Computed values

Stillinger-Weber (force field) run on Zn6S5Te (Cm), +2% uniaxial strain along [010] finished: energy relative to the unstrained cell = 3.218 meV/atom, uniaxial stress, positive in tension = 2.406 GPa
DFT (LDA) run on wurtzite-stannite MgCu2SiSe4, ε = +2.4% along [010], all other strain components zero finished: energy relative to the unstrained cell = 3.823 meV/atom, uniaxial stress, positive in tension = 2.409 GPa